Simulation summary

According to HSEsol, Cr4S7Se (space group Cm) (remark: doubtful: it includes the strain energy of another functional's geometry) has a mixing enthalpy with respect to P63/mmc CrS2 and P63/mmc CrSe2 of 1.912 meV per atom.